Boltzmann equation in PET-MAD, on a structure that the potential relaxed and DFT didn't predicts that KNi2AlO6 (space group P-31m) (temperature: 300) has a coherence fraction κ_C/κ_L at 300 K (MLIP, BTE) of 2 %, a four-phonon scattering fraction for heat-carrying phonons at 300 K (BTE, MLIP) of 7 % and a phonon mean free path at which the normalized cumulative κ_L reaches 0.5 (BTE with an MLFF, T = 300 K) of 20.9 nm.